{"formula": "bismuth scandium oxide (BiScO3)", "sg": "R3m", "xc": "DFT-r2SCAN", "remark": "signs depend on the cell's orientation", "second-harmonic coefficient (d33) [pm/V]": -6.52, "second-harmonic coefficient (d31) [pm/V]": -6.17, "second-harmonic coefficient (d22) [pm/V]": 0.47}
{"formula": "K3B3O4(OH)4·2H2O", "sg": "Cmc2_1", "xc": "DFT-r2SCAN", "remark": "signs depend on the cell's orientation", "second-harmonic coefficient (d33) [pm/V]": 0.63, "second-harmonic coefficient (d32) [pm/V]": -0.40, "second-harmonic coefficient (d31) [pm/V]": -0.05}
{"formula": "NH4Be2BO3F2", "sg": "R3", "xc": "DFT-r2SCAN", "remark": "signs depend on the cell's orientation", "second-harmonic coefficient (d11) [pm/V]": -0.57, "second-harmonic coefficient (d22) [pm/V]": 0.12, "second-harmonic coefficient (d33) [pm/V]": -0.08, "second-harmonic coefficient (d31) [pm/V]": -0.05}
{"formula": "SrNb6O16", "sg": "Amm2", "xc": "DFT-r2SCAN", "remark": "signs depend on the cell's orientation", "second-harmonic coefficient (d31) [pm/V]": 2.14, "second-harmonic coefficient (d32) [pm/V]": 0.97, "second-harmonic coefficient (d33) [pm/V]": -0.29}
{"formula": "3R-WSe2", "xc": "DFT-r2SCAN", "remark": "signs depend on the cell's orientation", "second-harmonic coefficient (d22) [pm/V]": -19.8, "second-harmonic coefficient (d33) [pm/V]": -11.7, "second-harmonic coefficient (d31) [pm/V]": -2.96}
{"formula": "GeAsP", "sg": "P2_1", "xc": "DFT-r2SCAN", "remark": "signs depend on the cell's orientation", "second-harmonic coefficient (d14) [pm/V]": -44.5, "second-harmonic coefficient (d16) [pm/V]": 21.3, "second-harmonic coefficient (d22) [pm/V]": -13.5, "second-harmonic coefficient (d23) [pm/V]": 11.6}
{"formula": "InN3O9", "sg": "Cc", "xc": "DFT-r2SCAN", "remark": "signs depend on the cell's orientation", "second-harmonic coefficient (d33) [pm/V]": -2.85, "second-harmonic coefficient (d12) [pm/V]": -0.92, "second-harmonic coefficient (d11) [pm/V]": 0.71, "second-harmonic coefficient (d13) [pm/V]": -0.44, "second-harmonic coefficient (d31) [pm/V]": 0.43, "second-harmonic coefficient (d32) [pm/V]": -0.40}
{"formula": "BaGa2O7B2", "sg": "R32", "xc": "DFT-r2SCAN", "remark": "signs depend on the cell's orientation", "second-harmonic coefficient (d11) [pm/V]": 2.00}
{"formula": "indium zirconium fluoride (In3ZrF7)", "sg": "P1", "xc": "DFT-r2SCAN", "remark": "signs depend on the cell's orientation", "second-harmonic coefficient (d32) [pm/V]": -1.24, "second-harmonic coefficient (d22) [pm/V]": 1.22, "second-harmonic coefficient (d13) [pm/V]": -1.00, "second-harmonic coefficient (d12) [pm/V]": -0.26}
{"formula": "NaLi3N4H8", "sg": "I-4", "xc": "DFT-r2SCAN", "remark": "signs depend on the cell's orientation", "second-harmonic coefficient (d14) [pm/V]": 0.17, "second-harmonic coefficient (d31) [pm/V]": 0.10}
{"formula": "SnBe2GeP4", "sg": "I-4", "xc": "DFT-r2SCAN", "remark": "signs depend on the cell's orientation", "second-harmonic coefficient (d14) [pm/V]": 31.4, "second-harmonic coefficient (d31) [pm/V]": -5.47}
{"formula": "IrSi3P2", "sg": "P1", "xc": "DFT-r2SCAN", "remark": "signs depend on the cell's orientation", "second-harmonic coefficient (d33) [pm/V]": -103, "second-harmonic coefficient (d13) [pm/V]": -44.8, "second-harmonic coefficient (d16) [pm/V]": -31.8, "second-harmonic coefficient (d11) [pm/V]": 27.8, "second-harmonic coefficient (d12) [pm/V]": 17.4, "second-harmonic coefficient (d14) [pm/V]": -14.7}
{"formula": "MgCdSi2P4", "sg": "I-4", "xc": "DFT-r2SCAN", "remark": "signs depend on the cell's orientation", "second-harmonic coefficient (d14) [pm/V]": 55.4, "second-harmonic coefficient (d31) [pm/V]": 4.00}
{"formula": "Li4ZnN6H12", "sg": "C222_1", "xc": "DFT-r2SCAN", "remark": "signs depend on the cell's orientation", "second-harmonic coefficient (d14) [pm/V]": 1.16}
{"formula": "lanthanum vanadium nitride (LaVN3)", "sg": "P1", "xc": "DFT-r2SCAN", "remark": "signs depend on the cell's orientation", "second-harmonic coefficient (d33) [pm/V]": 73.8, "second-harmonic coefficient (d31) [pm/V]": 66.0, "second-harmonic coefficient (d32) [pm/V]": -57.0, "second-harmonic coefficient (d13) [pm/V]": 39.8, "second-harmonic coefficient (d11) [pm/V]": 22.9, "second-harmonic coefficient (d16) [pm/V]": -15.1}
{"formula": "bismuth ruthenium oxide (Bi12RuO20)", "sg": "I23", "xc": "DFT-r2SCAN", "remark": "signs depend on the cell's orientation", "second-harmonic coefficient (d14) [pm/V]": -21.4}
{"formula": "Y-Nb-Pt-Sn compound YNbPt2Sn2", "sg": "Pmn2_1", "xc": "DFT-r2SCAN", "remark": "signs depend on the cell's orientation", "second-harmonic coefficient (d32) [pm/V]": -38.2, "second-harmonic coefficient (d33) [pm/V]": -33.0, "second-harmonic coefficient (d31) [pm/V]": 21.8}
{"formula": "6H-CdI2", "sg": "P3m1", "xc": "DFT-r2SCAN", "remark": "signs depend on the cell's orientation", "second-harmonic coefficient (d31) [pm/V]": -1.46, "second-harmonic coefficient (d33) [pm/V]": -0.93, "second-harmonic coefficient (d22) [pm/V]": 0.00}
{"formula": "BiGeF5", "sg": "P1", "xc": "DFT-r2SCAN", "remark": "signs depend on the cell's orientation", "second-harmonic coefficient (d11) [pm/V]": -0.41, "second-harmonic coefficient (d32) [pm/V]": 0.35, "second-harmonic coefficient (d23) [pm/V]": -0.29, "second-harmonic coefficient (d16) [pm/V]": -0.21}
{"formula": "bismuth vanadium oxide (Bi4V2O11)", "sg": "Cm", "xc": "DFT-r2SCAN", "remark": "signs depend on the cell's orientation", "second-harmonic coefficient (d33) [pm/V]": 8.00, "second-harmonic coefficient (d32) [pm/V]": 4.92, "second-harmonic coefficient (d12) [pm/V]": -4.88, "second-harmonic coefficient (d11) [pm/V]": -3.57, "second-harmonic coefficient (d31) [pm/V]": -3.01, "second-harmonic coefficient (d13) [pm/V]": 1.50}
{"formula": "SrGeOSe2", "sg": "P2_12_12_1", "xc": "DFT-r2SCAN", "remark": "signs depend on the cell's orientation", "second-harmonic coefficient (d14) [pm/V]": -1.40}
{"formula": "barium scandium gallium sulfide (Ba2ScGaS5)", "sg": "Cmc2_1", "xc": "DFT-r2SCAN", "remark": "signs depend on the cell's orientation", "second-harmonic coefficient (d31) [pm/V]": -7.94, "second-harmonic coefficient (d32) [pm/V]": 4.81, "second-harmonic coefficient (d33) [pm/V]": 3.61}
{"formula": "Li7NbO6", "sg": "R3", "xc": "DFT-r2SCAN", "remark": "signs depend on the cell's orientation", "second-harmonic coefficient (d22) [pm/V]": -1.37, "second-harmonic coefficient (d31) [pm/V]": 0.10, "second-harmonic coefficient (d33) [pm/V]": -0.07, "second-harmonic coefficient (d11) [pm/V]": -0.04}
{"formula": "ordered Ga0.25Al0.75Sb", "sg": "P-43m", "xc": "DFT-r2SCAN", "remark": "signs depend on the cell's orientation", "second-harmonic coefficient (d14) [pm/V]": 108}
{"formula": "Cu2GaAlSe4", "sg": "I-4", "xc": "DFT-r2SCAN", "remark": "signs depend on the cell's orientation", "second-harmonic coefficient (d14) [pm/V]": -26.6, "second-harmonic coefficient (d31) [pm/V]": -5.90}
{"formula": "Sr2Zn2O2SeS", "sg": "P3m1", "xc": "DFT-r2SCAN", "remark": "signs depend on the cell's orientation", "second-harmonic coefficient (d33) [pm/V]": 4.46, "second-harmonic coefficient (d22) [pm/V]": 0.74, "second-harmonic coefficient (d31) [pm/V]": 0.62}
{"formula": "ordered Hf0.5Ti0.5O2", "sg": "P1", "xc": "DFT-r2SCAN", "remark": "signs depend on the cell's orientation", "second-harmonic coefficient (d22) [pm/V]": -3.83, "second-harmonic coefficient (d23) [pm/V]": -1.37, "second-harmonic coefficient (d11) [pm/V]": -1.08, "second-harmonic coefficient (d13) [pm/V]": -0.66, "second-harmonic coefficient (d33) [pm/V]": 0.48, "second-harmonic coefficient (d12) [pm/V]": 0.46}
{"formula": "BeZnSi2N4", "sg": "I-4", "xc": "DFT-r2SCAN", "remark": "signs depend on the cell's orientation", "second-harmonic coefficient (d14) [pm/V]": 2.50, "second-harmonic coefficient (d31) [pm/V]": 0.03}
{"formula": "RuAsP", "sg": "Pmn2_1", "xc": "DFT-r2SCAN", "remark": "signs depend on the cell's orientation", "second-harmonic coefficient (d33) [pm/V]": -154, "second-harmonic coefficient (d31) [pm/V]": -33.0, "second-harmonic coefficient (d32) [pm/V]": -23.4}
{"formula": "orthorhombic Ta2Bi2SrO9", "sg": "Cmc2_1", "xc": "DFT-r2SCAN", "remark": "signs depend on the cell's orientation", "second-harmonic coefficient (d33) [pm/V]": -4.43, "second-harmonic coefficient (d32) [pm/V]": -2.66, "second-harmonic coefficient (d31) [pm/V]": 0.41}
{"formula": "MoTeS", "sg": "R3m", "xc": "DFT-r2SCAN", "remark": "signs depend on the cell's orientation", "second-harmonic coefficient (d33) [pm/V]": 93.5, "second-harmonic coefficient (d22) [pm/V]": 7.00, "second-harmonic coefficient (d31) [pm/V]": -3.45}
{"formula": "ZnTiS3O12", "sg": "R3c", "xc": "DFT-r2SCAN", "remark": "signs depend on the cell's orientation", "second-harmonic coefficient (d31) [pm/V]": 3.90, "second-harmonic coefficient (d22) [pm/V]": 3.03, "second-harmonic coefficient (d33) [pm/V]": -2.99}